First-principles data

- rock-salt MgS (space group Fm-3m): CHGNet 0.3.0 (machine-learned potential) elastic constant C11 118.6 GPa, elastic constant C12 52.80 GPa, elastic constant C44 -3.04 GPa
- Na$_{2}$Ti$_{2}$Sb$_{2}$O (space group I4/mmm, No. 139), (001) plane strained biaxially by -1.2%: DFT-PBEsol net magnetic moment 0.00 μB/atom
- LiCo$_{3}$C (space group Pm$\bar{3}$m, No. 221): PET-OMat-S (machine-learned potential) formation energy 0.04 eV/atom
- WMoAl$_{10}$ (space group P312, No. 149), uniaxially strained by -1% along [11$\bar{2}$0]: EAM (force field) volume 16.9 Å³/atom